Formula, Case, Functional, Remark, Gibbs energy of the product complex relative to the separated reactants (25 °C) [kJ/mol]
"H₃PO₄-assisted hydrolysis of the Si–N bond of SiF-NH at a corner of the Si₄(NH)₆ cage (silicon nitride cluster model, other corners H-terminated) in aqueous solution", "associative pathway, 3 additional explicit waters, etchant concentration 1 mol/L", PBE0-D3(BJ)/SMD//B3LYP-D4, this method missed its lab check, -126.1
the aqueous cleavage of the Si-O bond of Si(OH)2F-OSiH3 (a cluster model of SiO2) by acid hydrolysis with H3O⁺, "6 further explicit waters, etchant at 1 mol/L, associative path", PBE0-D3(BJ)/SMD//B3LYP-D4, "this method missed its lab check; probably too high, as the hydronium must stay beside the bond", 30.6
aqueous-phase attack of the HF₂⁻ ion that cleaves the Si–N bond of Si(NHSiH₃)₂(OH)-NHSiH₃ (a cluster representing silicon nitride), "associative pathway, 3 additional explicit waters, etchant concentration 1 mol/L", ωB97M-V/C-PCM//B3LYP-D4, this method missed its lab check, -28.3
Si–N bond cleavage in SiF₃-NHSiH₃ (a silicon nitride cluster model) by HF₂⁻ with NH₄⁺ in aqueous solution, "3 additional explicit water molecules, 1 M preassociated etchant, associative pathway", r²SCAN-D4/SMD//B3LYP-D4, this method missed its lab check, -80.2
"attack by H₂O₂, with retention of its O–O bond, that ruptures the Si–O bond of a Si(OH)F₂-OSiH₃ cluster representing SiO₂ in aqueous medium", "associative pathway, 3 additional explicit waters, etchant concentration 1 mol/L", ωB97M-V/SMD//B3LYP-D4, this method missed its lab check, 52.1
Sn-O bond breaking by F⁻(aq) in SnO₂ modeled as a Sn(OH)₃-OSn(OH)₃ cluster, "4 additional explicit water molecules, 1 M etchant, pathway in which the metal first binds the incoming group", PBE0-D3(BJ)/SMD//B3LYP-D4, "this method missed its lab check; includes the metal's uptake of water; the metal may hold too few waters; forms with a further bridge, which can be much lower, were left out", -68.4
the aqueous cleavage of the Si-C bond of Si(NH2)3-CH2SiH3 (a cluster model of SiCN) by HF2⁻, "3 further explicit waters, etchant at 1 mol/L, associative path", PBE0-D3(BJ)/SMD//B3LYP-D4, this method missed its lab check, -92.8
"B–O hydrolysis (cluster: B(OH)₂-OB(OH)₂, model for: B₂O₃, reagent and solvent: water)", "associative pathway in pure water, 3 extra explicit H2O", PBE0-D3(BJ)/SMD//B3LYP-D4, this method missed its lab check, -0.7
"reaction SiH(OH)₂-SiH₃ + HF₂⁻ (Si-Si cleavage, aqueous, Si cluster model)", "associative pathway, 3 additional explicit waters, etchant concentration 1 mol/L", LC-ωPBE-D3(BJ)/SMD//B3LYP-D4, this method missed its lab check, -96.6
the aqueous cleavage of the Ga-O bond of GaF2(H2O)-OGa(OH)2(H2O) (a cluster model of Ga2O3) by H3PO4, "3 further explicit waters, etchant at 1 mol/L, a path on which the metal first binds the new group", ωB97M-V/SMD//B3LYP-D4, "this method missed its lab check; includes the metal's uptake of water; the metal may hold too few waters; forms with a further bridge, which can be much lower, were left out", -20.4
oxidation of the Si–H bond in Si(OH)F₂-H by peracetic acid in aqueous solution, multistep oxidation in 1 M etchant with 3 extra explicit solvent waters, ωB97M-V/C-PCM//B3LYP-D4, this method missed its lab check, -428.9
"Zn(OH)(H₂O)₂-OIn(OH)₂(H₂O) + HF₂⁻ reaction in water (Zn-O cleavage, cluster model of In, Ga, Zn or Sn oxide, e.g. IGZO, ITO)", "3 additional explicit water molecules, 1 M etchant, pathway in which the metal first binds the incoming group", ωB97M-V/C-PCM//B3LYP-D4, "this method missed its lab check; includes the metal's uptake of water; the metal may hold too few waters; forms with a further bridge, which can be much lower, were left out", -17.7
aqueous Ge-H scission on germanium (Ge(GeH₃)₂F-H cluster) with F⁻ as the etching species, "associative pathway, 3 additional explicit waters, etchant concentration 1 mol/L", ωB97M-V/C-PCM//B3LYP-D4, this method missed its lab check; a structure keeps a stray imaginary mode, -7.1
cleavage of the Ge–Si bond by aqueous OH⁻ in the Ge(SiH₃)(OH)₂-SiH₃ cluster model of SiGe, "associative pathway, 3 additional explicit waters, etchant concentration 1 mol/L", DLPNO-CCSD(T)/CBS//B3LYP-D4 plus ωB97M-V/SMD solvation, this method missed its lab check, -21.3
the aqueous cleavage of the Ge-Sn bond of GeH2(OH)-SnH3 (a cluster model of GeSn) by HF, "3 further explicit waters, etchant at 1 mol/L, associative path", ωB97M-V/SMD//B3LYP-D4, this method missed its lab check, 10.7
"reaction Si(OH)F₂-SiH₃ + HF (Si-Si cleavage, aqueous, Si cluster model)", "associative pathway, 3 additional explicit waters, etchant concentration 1 mol/L", PBE0-D3(BJ)/SMD//B3LYP-D4, this method missed its lab check, -72.6